Q: What does BEEF-vdW give for the (010) surface of Ir3B2 (Fdd2) (9.0 Å film) (remark: doubtful: it includes the strain energy of another functional's geometry)?
A: The surface energy γ is 2.6 J/m^2.

Task: estimate the MS0 result for ZrFe6P4 (P-6m2, no. 187).
Answer: average DOS within approximately ±0.4 eV of the Fermi level 0.431 states/eV per atom

Q: What does GGA-PBEsol give for the (11-20) surface of CaScPt2Ga2 (P-3m1, no. 164) (8.7 Å film)?
A: The average DOS within approximately ±0.2 eV of the Fermi level is 0.698 states/eV per atom.

Task: estimate the DFT-LDA result for the (0 0 1) surface of Zr4CuSe4S4 (F-43m, no. 216) (15.6 Å film).
Answer: workfunction 4.9 eV